Task: estimate the r2SCAN+rVV10 result for NaAg2IrCl8 (P2/m).
Answer: sizes of spin moments (with spin-orbit coupling, Ag) 0.18 μB and net spin moment (with spin-orbit coupling) 1.08 μB per formula unit

Task: estimate the r²SCAN result for NiRh9Pt2 (P4/mmm).
Answer: mean Bader basin volume (Ni) 10.4 Å³, mean Bader basin volume (Rh) 13.8 Å³ and mean Bader basin volume (Pt) 15.7 Å³

Task: estimate the r²SCAN result for BaCu3GaS4 (P3221).
Answer: mean Bader charge (Ba) 1.48 e, mean Bader charge (Cu) 0.46 e, mean Bader charge (Ga) 1.29 e and mean Bader charge (S) -1.04 e

Task: estimate the r2SCAN+SOC result for C18H10N4O4Zn (P-1).
Answer: r2SCAN gap with the coupling 2.57 eV